DFT results

Within r2SCAN, SnYCa2N (P4/mmm) is found to have a permittivity at 633 nm (ε1) of 9.5 and a permittivity at 633 nm (ε2) of 9.4. Mg5In2Sn2 (C2/m) was studied in r2SCAN, where its formation energy equals -0.09 eV/atom. ZrTi2Sn (Cmcm) was studied in r2SCAN, where its field gradient Vzz (Zr) equals -2.95 ×10²¹ V/m², its field gradient's asymmetry (Zr) equals 0.04, its quadrupole coupling size (Zr) equals 12.5 MHz, its highest NQR line (Zr) equals 3.76 MHz, its field gradient Vzz (Sn) equals -1.01 ×10²¹ V/m² and its field gradient's asymmetry (Sn) equals 0.11. Within r2SCAN, SrAl2SnSi (P3m1) is found to have an absorption of a small sphere in water (400 to 700 nm) of 6.3 μm²/μm³ and an absorption of a small sphere in water (700 to 1350 nm) of 1.9 μm²/μm³. Al3Ni2Tm (P6/mmm) was studied in r2SCAN, where its permittivity at 633 nm (ε1) equals -0.43 and its permittivity at 633 nm (ε2) equals 12. Rh13Al2 (P-1) was studied in r2SCAN, where its formation energy equals -0.26 eV/atom. Within r2SCAN, Sn3PdRu2Sc3 (P-62m) is found to have a mean Bader charge (Sc) of 1.54 e, a mean Bader charge (Ru) of -1.46 e, a mean Bader charge (Pd) of -1.09 e and a mean Bader charge (Sn) of -0.21 e. RhSr4 (Cmmm) was studied in r2SCAN+rVV10, where its formation energy equals -0.13 eV/atom. Within r2SCAN, Ir2LaB2C (I4/mmm) (remark: metallic, and in good metals electrons carry most of the heat) is found to have an electronic thermal conductivity by Wiedemann Franz at 300 K of 45 W/(m K), a bulk over shear modulus of 2.86, a longitudinal sound speed of 5.33 km/s, a transverse sound speed of 2.60 km/s, a mean sound speed of 2.92 km/s, a Debye temperature of 369 K and a minimum lattice thermal conductivity of 1.1 W/(m K). Within r2SCAN, Al2Zn3Cu4 (P-3m1) is found to have a resistivity times mean free path along worst axis of 13.1 ×10⁻¹⁶ Ω m². Within r2SCAN, TaFe4Ni (F-43m) is found to have a unscreened plasma energy of free electrons of 3.05 eV, a lowest plasmon of 16.72 eV, a plasmonic quality −ε1/ε2 at 633 nm of 0.05, a sunlight absorbed by an opaque piece of 38 %, a daylight through a 10 nm film of 18 % and a mean interband ε2 from 800 to 2500 nm of 60. Within r2SCAN, Mo6W5V (Immm) is found to have an elastic constant (C11) of 462 GPa, an elastic constant (C12) of 176 GPa, an elastic constant (C13) of 225 GPa, an elastic constant (C22) of 515 GPa, an elastic constant (C23) of 173 GPa and an elastic constant (C33) of 460 GPa. Within HSE06, TaK2FrPo4 (I-42m) is found to have a calculated least direct gap of 1.58 eV, a calculated band gap with spin-orbit coupling of 1.15 eV and a calculated least direct gap with spin-orbit coupling of 1.15 eV. Within r2SCAN, Pr3Rh4Pb13 (Pm-3n) is found to have a volume of 25.7 Å³/atom. Au3RhBa8 (C222) was studied in r2SCAN, where its volume equals 48.1 Å³/atom. Sn7Pt2Ca3 (Cmmm) was studied in r2SCAN, where its electrons per atom (filled shells, Pt 5d) equals 9.1, its band centre from the Fermi level (filled shells, Pt 5d) equals -3.78 eV, its electrons per atom (filled shells, Sn 5s) equals 1.6, its band centre from the Fermi level (filled shells, Sn 5s) equals -7.37 eV, its electrons per atom (filled shells, Sn 5p) equals 2.9 and its band centre from the Fermi level (filled shells, Sn 5p) equals -3.04 eV. Within r2SCAN+rVV10, La6SiP2Te3 (C2/m) is found to have a bulk modulus of 66 GPa. Within r2SCAN, Nb3Bi4LiO14 (C2/c) is found to have an electron mass (at 4° from a) of 2.3 m_e, an electron mass (at 4° from the normal to the ab plane) of 3.5 m_e and an electron mass (along b) of 7.7 m_e. AgAu7Al2 (I4/mmm) was studied in r2SCAN, where its unscreened plasma energy of free electrons equals 7.17 eV, its plasmonic quality −ε1/ε2 at 633 nm equals 2.9, its sunlight absorbed by an opaque piece equals 17 %, its daylight through a 10 nm film equals 38 %, its width of hyperbolic range equals 0.00 eV and its mean interband ε2 from 800 to 2500 nm equals 51. Within r2SCAN, RbHg(HF2)F4 (P-1) is found to have a volume of 14.7 Å³/atom. NdCeGeCl2 (P3m1) was studied in r2SCAN+rVV10, where its electrons per atom (filled shells, Ce 5d) equals 1.8, its band centre from the valence band top (filled shells, Ce 5d) equals -2.86 eV, its electrons per atom (filled shells, Ce 4f) equals 1.2, its band centre from the valence band top (filled shells, Ce 4f) equals -0.11 eV, its electrons per atom (filled shells, Nd 5d) equals 1.8 and its band centre from the valence band top (filled shells, Nd 5d) equals -2.68 eV. Within r2SCAN+U, Sn2Ni2BaO7 (I4/mmm) is found to have an energy above hull of 49 meV/atom, a density of 6.86 g/cm³ and a formation energy with spin-orbit coupling of -1.913 eV/atom. SnMn2CdO6 (R3) was studied in r2SCAN+U, where its formation energy equals -1.84 eV/atom. Within r2SCAN, PdRu3Y4 (P4/mmm) is found to have a reflectance (450 nm) of 40 %, a reflectance (550 nm) of 48 %, a reflectance (633 nm) of 53 % and a reflectance (650 nm) of 54 %.